Computed values

scalar-relativistic r2SCAN predicts that the Au–Tl pair (neutral atoms, isolated) (lowest electronic state found, relative to the separate atoms) (remark: not checked against measurements) has an interaction potential at an internuclear distance of 0.45 Å of 8302.7 eV, an interaction potential at an internuclear distance of 0.5 Å of 5778.6 eV, an interaction potential at an internuclear distance of 0.6 Å of 3041.3 eV, an interaction potential at an internuclear distance of 0.7 Å of 1720.8 eV, an interaction potential at an internuclear distance of 0.8 Å of 1015.5 eV and an interaction potential at an internuclear distance of 0.9 Å of 620.6 eV. scalar-relativistic CCSD(T) gives the B–Ar pair (neutral atoms, isolated) (lowest electronic state found, relative to the separate atoms) (remark: not checked against measurements) an interaction potential at an internuclear distance of 1.3 Å of 8.107 eV, an interaction potential at an internuclear distance of 1.4 Å of 5.594 eV, an interaction potential at an internuclear distance of 1.5 Å of 3.999 eV, an interaction potential at an internuclear distance of 1.6 Å of 2.954 eV, an interaction potential at an internuclear distance of 1.8 Å of 1.719 eV and an interaction potential at an internuclear distance of 2 Å of 1.021 eV. scalar-relativistic CCSD(T) gives an isolated pair of neutral Sc and Re atoms (lowest electronic state found, relative to the separate atoms) (remark: not checked against measurements; lacks spin-orbit coupling, which matters here; less sure, as one determinant describes the pair poorly) an interaction potential at an internuclear distance of 1.8 Å of 0.295 eV. scalar-relativistic r2SCAN gives the Au–Bi pair (neutral atoms, isolated) (lowest electronic state found, relative to the separate atoms) (remark: not checked against measurements) an interaction potential at an internuclear distance of 0.45 Å of 8438.5 eV, an interaction potential at an internuclear distance of 0.5 Å of 5899.0 eV, an interaction potential at an internuclear distance of 0.6 Å of 3139.3 eV, an interaction potential at an internuclear distance of 0.7 Å of 1794.2 eV, an interaction potential at an internuclear distance of 0.8 Å of 1064.2 eV and an interaction potential at an internuclear distance of 0.9 Å of 652.5 eV. scalar-relativistic PBE0 gives the Ca–Tl pair (neutral atoms, isolated) (lowest electronic state found, relative to the separate atoms) (remark: not checked against measurements; lacks spin-orbit coupling, which matters here) an interaction potential at an internuclear distance of 1 Å of 182.0 eV, an interaction potential at an internuclear distance of 1.1 Å of 121.8 eV, an interaction potential at an internuclear distance of 1.2 Å of 82.97 eV, an interaction potential at an internuclear distance of 1.3 Å of 57.34 eV, an interaction potential at an internuclear distance of 1.4 Å of 40.03 eV and an interaction potential at an internuclear distance of 1.5 Å of 28.06 eV. scalar-relativistic LDA gives the V–W pair (neutral atoms, isolated) (lowest electronic state found, relative to the separate atoms) (remark: not checked against measurements) an interaction potential at an internuclear distance of 0.7 Å of 643.2 eV, an interaction potential at an internuclear distance of 0.8 Å of 360.0 eV and an interaction potential at an internuclear distance of 0.9 Å of 204.2 eV. scalar-relativistic r2SCAN gives an isolated pair of neutral Te and Ta atoms (lowest electronic state found, relative to the separate atoms) (remark: not checked against measurements; lacks spin-orbit coupling, which matters here) an interaction potential at an internuclear distance of 1.1 Å of 191.6 eV, an interaction potential at an internuclear distance of 1.2 Å of 126.5 eV, an interaction potential at an internuclear distance of 1.3 Å of 83.74 eV, an interaction potential at an internuclear distance of 1.4 Å of 55.94 eV, an interaction potential at an internuclear distance of 1.5 Å of 36.38 eV and an interaction potential at an internuclear distance of 1.6 Å of 23.01 eV. scalar-relativistic PBE0 predicts that the He–Ta pair (neutral atoms, isolated) (lowest electronic state found, relative to the separate atoms) (remark: not checked against measurements; lacks spin-orbit coupling, which matters here) has an interaction potential at an internuclear distance of 3.25 Å of 0.033 eV. scalar-relativistic CCSD(T) gives the Zn–Mo pair (neutral atoms, isolated) (lowest electronic state found, relative to the separate atoms) (remark: not checked against measurements) an interaction potential at an internuclear distance of 1.3 Å of 37.54 eV, an interaction potential at an internuclear distance of 1.4 Å of 25.25 eV, an interaction potential at an internuclear distance of 1.5 Å of 17.30 eV, an interaction potential at an internuclear distance of 1.6 Å of 11.79 eV, an interaction potential at an internuclear distance of 1.8 Å of 5.487 eV and an interaction potential at an internuclear distance of 2 Å of 2.248 eV. scalar-relativistic MP2 predicts that the Mg–Hf pair (neutral atoms, isolated) (lowest electronic state found, relative to the separate atoms) (remark: not checked against measurements; lacks spin-orbit coupling, which matters here; less sure, as one determinant describes the pair poorly) has an interaction potential at an internuclear distance of 2.4 Å of 1.034 eV and an interaction potential at an internuclear distance of 2.6 Å of 0.838 eV. scalar-relativistic PBE0 gives the Li–Ar pair (neutral atoms, isolated) (lowest electronic state found, relative to the separate atoms) (remark: not checked against measurements) an interaction potential at an internuclear distance of 0.6 Å of 110.9 eV, an interaction potential at an internuclear distance of 0.7 Å of 74.05 eV, an interaction potential at an internuclear distance of 0.8 Å of 52.15 eV, an interaction potential at an internuclear distance of 0.9 Å of 36.98 eV, an interaction potential at an internuclear distance of 1 Å of 25.79 eV and an interaction potential at an internuclear distance of 1.1 Å of 17.65 eV. scalar-relativistic ωB97M-V gives the Sc–Tl pair (neutral atoms, isolated) (lowest electronic state found, relative to the separate atoms) (remark: not checked against measurements; lacks spin-orbit coupling, which matters here) an interaction potential at an internuclear distance of 1.6 Å of 18.81 eV, an interaction potential at an internuclear distance of 1.8 Å of 8.878 eV, an interaction potential at an internuclear distance of 2 Å of 4.071 eV, an interaction potential at an internuclear distance of 2.2 Å of 1.497 eV, an interaction potential at an internuclear distance of 2.4 Å of 0.214 eV and an interaction potential at an internuclear distance of 2.6 Å of -0.344 eV. scalar-relativistic CCSD(T) predicts that the Al–Pb pair (neutral atoms, isolated) (lowest electronic state found, relative to the separate atoms) (remark: not checked against measurements; lacks spin-orbit coupling, which matters here) has an interaction potential at an internuclear distance of 1.6 Å of 11.50 eV, an interaction potential at an internuclear distance of 1.8 Å of 4.510 eV, an interaction potential at an internuclear distance of 2 Å of 1.081 eV, an interaction potential at an internuclear distance of 2.2 Å of -0.704 eV and an interaction potential at an internuclear distance of 2.4 Å of -1.628 eV. scalar-relativistic CCSD(T) gives the Ga–Pt pair (neutral atoms, isolated) (lowest electronic state found, relative to the separate atoms) (remark: not checked against measurements; lacks spin-orbit coupling, which matters here) an interaction potential at an internuclear distance of 1 Å of 186.2 eV, an interaction potential at an internuclear distance of 1.1 Å of 117.0 eV, an interaction potential at an internuclear distance of 1.2 Å of 72.42 eV, an interaction potential at an internuclear distance of 1.3 Å of 44.11 eV, an interaction potential at an internuclear distance of 1.4 Å of 26.08 eV and an interaction potential at an internuclear distance of 1.5 Å of 14.56 eV. scalar-relativistic Hartree-Fock gives the Sc–Ta pair (neutral atoms, isolated) (lowest electronic state found, relative to the separate atoms) (remark: not checked against measurements) an interaction potential at an internuclear distance of 0.3 Å of 8672.5 eV, an interaction potential at an internuclear distance of 0.35 Å of 5782.5 eV, an interaction potential at an internuclear distance of 0.4 Å of 3957.1 eV, an interaction potential at an internuclear distance of 0.45 Å of 2758.8 eV, an interaction potential at an internuclear distance of 0.5 Å of 1972.6 eV and an interaction potential at an internuclear distance of 0.6 Å of 1082.2 eV. scalar-relativistic CCSD(T) gives the Sr–Pb pair (neutral atoms, isolated) (lowest electronic state found, relative to the separate atoms) (remark: not checked against measurements) an interaction potential at an internuclear distance of 0.45 Å of 5123.2 eV, an interaction potential at an internuclear distance of 0.5 Å of 3659.8 eV, an interaction potential at an internuclear distance of 0.6 Å of 2010.9 eV, an interaction potential at an internuclear distance of 0.7 Å of 1188.7 eV, an interaction potential at an internuclear distance of 0.8 Å of 723.3 eV and an interaction potential at an internuclear distance of 0.9 Å of 448.6 eV.